First-principles data

Na2CrMoS4 (space group R-3m, no. 166) | r2SCAN | formation energy from the elements: -1.11 eV per atom